the gas-phase dissociation ZrCl4(NHMe2)⁺ (in loosely held pieces) → ZrCl4⁺ + HNMe2 by ωB97M-V//ωB97X-D3(BJ) (remark: not checked against measurements) -> ΔE of dissociation at 0 K 3.49 eV
gas-phase dissociation RuCpMe(CO)⁺ → RuCp(CO)⁺ + CH3 by ωB97M-V//ωB97X-D3(BJ) (remark: not checked against measurements) -> ΔE of dissociation at 0 K 1.69 eV
the gas-phase dissociation MoOCl(NEtMe)⁺ → MoO(NEtMe) + Cl⁺ by ωB97M-V//ωB97X-D3(BJ) (remark: not checked against measurements) -> ΔE of dissociation at 0 K 10.03 eV
CF$_{2}$⁻ loss from CF$_{2}$CFCF$_{2}$⁻ to form C$_{2}$F$_{3}$ in the gas phase, parent molecule: pentafluoroallyl radical by ωB97M-V//ωB97X-D3(BJ) (remark: not checked against measurements) -> ΔE of dissociation at 0 K 4.55 eV
O loss from PO$_{2}$(OH)⁺ to give PO(OH)⁺ in the gas phase by ωB97M-V//ωB97X-D3(BJ) (remark: not checked against measurements) -> ΔE of dissociation at 0 K 3.88 eV
the gas-phase dissociation MoH2F⁻ → MoH2 + F⁻ by ωB97M-V//ωB97X-D3(BJ) (remark: not checked against measurements) -> ΔE of dissociation at 0 K 3.31 eV
gas-phase dissociation NiF(acac)⁻ → NiF + acac⁻, acac: acetylacetonato by ωB97M-V//ωB97X-D3(BJ) (remark: not checked against measurements) -> ΔE of dissociation at 0 K 2.87 eV
the gas-phase dissociation HfCl(NH2)3⁺ → Hf(NH2)3 + Cl⁺ by ωB97M-V//ωB97X-D3(BJ) (remark: not checked against measurements) -> ΔE of dissociation at 0 K 9.73 eV
breakup of the free negative ion CoOF$_{2}$⁻ into CoOF⁻ and F fragments by ωB97M-V//ωB97X-D3(BJ) (remark: not checked against measurements; unsure, as CCSD(T) disagrees) -> ΔE of dissociation at 0 K 4.21 eV
the gas-phase dissociation PH2I⁻ → PH2⁻ + I by ωB97M-V//ωB97X-D3(BJ) (remark: not checked against measurements) -> ΔE of dissociation at 0 K 2.05 eV
gas-phase dissociation CH2NMe2⁺ → MeN=CH2 + CH3⁺, parent molecule: dimethylaminomethyl radical by ωB97M-V//ωB97X-D3(BJ) (remark: not checked against measurements) -> ΔE of dissociation at 0 K 5.10 eV
gas-phase dissociation ZrCp(NMe2)⁺ (rearranged) → Zr(NMe2) + Cp⁺ by ωB97M-V//ωB97X-D3(BJ) (remark: not checked against measurements; a ground state's spin is unsure) -> ΔE of dissociation at 0 K 7.52 eV